Computed values

- Ga1 In2 Se1 Te2 (P3m1), V_In^{×} (next to 6 Te), 24-atom cell: LDA density of states within about 0.4 eV of the Fermi energy 0.380 states/eV per atom
- TaWMo2N4 (P3m1), neutral C interstitial, 32-atom cell: PBEsol density of states within about 0.4 eV of the Fermi energy 0.340 states/eV per atom
- LiPdAl2 (Fm-3m), Ag substituting for Li, 1 in 8: LDA density of states within about 0.4 eV of the Fermi energy 0.211 states/eV per atom
- C1 Ge5 Si2 (P3m1), C_Si^{×} (next to 4 Ge), 32-atom cell: PBE density of states within about 0.4 eV of the Fermi energy 0.121 states/eV per atom